Calculated properties

Within r²SCAN+U shifted to the HSE06 gap, monoclinic NiO$_3$Tm (remark: 4f levels left out) is found to have a calculated onset above band gap of 0.18 eV, an onset of direct absorption at 10 per μm of 1.53 eV, a direct absorption at 589 nm of 46 per μm and an efficiency of an ideal solar cell 0.5 μm thick by direct absorption of 27.8 %.
Within r²SCAN shifted to the HSE06 gap, Ge$_2$Mg$_6$Si (space group Immm) is found to have a calculated onset above band gap of 1.56 eV, an onset of direct absorption at 10 per μm of 2.44 eV, a direct absorption at 589 nm of 1.3 per μm and an efficiency of an ideal solar cell 0.5 μm thick by direct absorption of 3.3 %.
Within r²SCAN+rVV10 shifted to the HSE06 gap, BaFTe (space group C2/m) is found to have a calculated onset above band gap of 0.32 eV, an onset of direct absorption at 10 per μm of 2.85 eV, a direct absorption at 589 nm of 0.00 per μm and an efficiency of an ideal solar cell 0.5 μm thick by direct absorption of 9.0 %.
Within r²SCAN+rVV10 shifted to the HSE06 gap, Cs2AcNpSe4 (space group P2/m) is found to have a calculated onset above band gap of 0.10 eV, an onset of direct absorption at 10 per μm of 3.98 eV, a direct absorption at 589 nm of 1.6 per μm and an efficiency of an ideal solar cell 0.5 μm thick by direct absorption of 21.7 %.
Within r²SCAN shifted to the HSE06 gap, Li$_2$MoO$_6$Pa (space group P$\bar{1}$) is found to have a calculated onset above band gap of 0.03 eV, an onset of direct absorption at 10 per μm of 1.73 eV, a direct absorption at 589 nm of 13 per μm and an efficiency of an ideal solar cell 0.5 μm thick by direct absorption of 26.1 %.
Within r²SCAN+rVV10 shifted to the HSE06 gap, DyNa$_3$Nd$_2$Te$_6$ (space group C2/m) (remark: 4f levels left out) is found to have a calculated onset above band gap of 0.99 eV, an onset of direct absorption at 10 per μm of 2.79 eV, a direct absorption at 589 nm of 0.00 per μm and an efficiency of an ideal solar cell 0.5 μm thick by direct absorption of 5.6 %.
Within r²SCAN+rVV10 shifted to the HSE06 gap, AgGeLaTe$_3$ (space group P2$_1$/m) is found to have a calculated onset above band gap of 0.33 eV, an onset of direct absorption at 10 per μm of 2.04 eV, a direct absorption at 589 nm of 13 per μm and an efficiency of an ideal solar cell 0.5 μm thick by direct absorption of 22.3 %.
Within r²SCAN+rVV10 shifted to the HSE06 gap, InSe$_3$Si (space group P$\bar{3}$1m) is found to have a calculated onset above band gap of 0.71 eV, an onset of direct absorption at 10 per μm of 2.57 eV, a direct absorption at 589 nm of 0.00 per μm and an efficiency of an ideal solar cell 0.5 μm thick by direct absorption of 10.7 %.